DFT results

Formula & System & Functional & Remark & Result \\
\hline
bare AlN(10-10) & ordered monolayer of the thiol C7H8S (R-SH → RS* + H*, R = benzyl, H* on a surface anion), 2.59 molecules per nm², 2 per cell & r2SCAN+rVV10 on rev-vdW-DF2 geometries & this kind of calculation missed its lab check; such changes were mostly too negative & change in work function on coating (the step in the vacuum level, with no band bending) -0.89 eV \\
clean TiN(100) surface & ordered monolayer of the phosphonic acid C11H26NO3P (R-PO(OH)2 → RPO3H* + ½ H2, R = 11-aminoundecyl), surface density 3.2 molecules per nm², 2 in each cell & BEEF-vdW on rev-vdW-DF2 geometries & this kind of calculation missed its lab check; such changes were mostly too negative & change in work function on coating -0.22 eV \\
clean RuAl(110) surface & ordered monolayer of the carboxylic acid C12H22O2 (R-COOH → RCOO* + ½ H2, R = undec-10-enyl), surface density 5.32 molecules per nm², 2 in each cell & BEEF-vdW on rev-vdW-DF2 geometries & this kind of calculation missed its lab check; r2SCAN+rVV10's magnetism here may be an artefact; such changes were mostly too negative & change in work function on coating -1.06 eV \\